Computed values

r²SCAN run on NaGa₄ (I4/mmm, #139) finished: unscreened free-carrier plasma energy ħω_p = 5.62 eV, smallest eigenvalue of the unscreened plasma frequency tensor = 2.89 eV, lowest plasmon energy ħω_pl = 13.31 eV, solar absorptivity of the opaque material = 38 %, fraction of daylight transmitted by a 10-nm-thick film = 18 %, hyperbolic bandwidth = 0.08 eV
r²SCAN run on Fe3Ni4 (Immm) finished: unscreened free-carrier plasma energy ħω_p = 6.66 eV, smallest eigenvalue of the unscreened plasma frequency tensor = 6.13 eV, lowest plasmon energy ħω_pl = 11.89 eV, Q_LSP (−ε′/ε″) at 633 nm = 0.15, solar absorptivity of the opaque material = 34 %, fraction of daylight transmitted by a 10-nm-thick film = 17 %
r²SCAN run on ordered Ba₀.₅Ca₀.₅Sn₃ (P-6m2, #187) finished: unscreened free-carrier plasma energy ħω_p = 5.18 eV, smallest eigenvalue of the unscreened plasma frequency tensor = 3.05 eV, lowest plasmon energy ħω_pl = 11.96 eV, Q_LSP (−ε′/ε″) at 633 nm = 0.19, solar absorptivity of the opaque material = 34 %, fraction of daylight transmitted by a 10-nm-thick film = 18 %
r²SCAN run on BaCu₅As₃ (Cmcm, #63) finished: unscreened free-carrier plasma energy ħω_p = 3.42 eV, smallest eigenvalue of the unscreened plasma frequency tensor = 2.20 eV, lowest plasmon energy ħω_pl = 13.84 eV, solar absorptivity of the opaque material = 53 %, fraction of daylight transmitted by a 10-nm-thick film = 32 %, hyperbolic bandwidth = 0.00 eV